Computed values

Q: What does HSE give for a near-interface Ga dangling bond (3 × N back bonds) with CH3 added, Si3N4 on polar GaN faces (0.6 Å deep in GaN, interface 1, Ga-face (0001) GaN/Si3N4) (remark: one site in one model; the site was built around H, so may be tight; a lower structure may be missing; its depth differs with its charge; not checked against measurements)?
A: The passivation reaction energy (negative if exothermic) exchanging atoms with graphite and H2 molecules (Fermi level at mid-gap of GaN) is 0.65 eV and the ΔEr of passivation by CH4 releasing 1/2 H2 (ΔEr < 0 exothermic), EF = midgap of GaN is 2.02 eV.